crystal  space group  functional  widest phonon gap [cm-1]
MgGeF4  C2  r²SCAN+rVV10  6
monoclinic VCr₂S₄  C2/m, #12  r2SCAN meta-GGA  19
orthorhombic MnGeO₄  Cmmm, #65  r²SCAN+U  32
monoclinic TaSrO₂N  Cc, #9  r2SCAN meta-GGA  40
ThFeAsN  P4/nmm  r2SCAN meta-GGA  68
orthorhombic ZnBiCa₂O₅  Cmc2₁, #36  r2SCAN meta-GGA  8